NiAl₂ (P3̄m1)
functional: GGA-PBEsol
remark: doubtful
⟨v_F⟩: 5.814 10⁵ m/s

Al₅GaN₆ (P31m), point defect Cd(Al) (site 2 of 2), 6.67% Cd
functional: GGA-PBEsol
largest on-site spin moment: 0.146 μB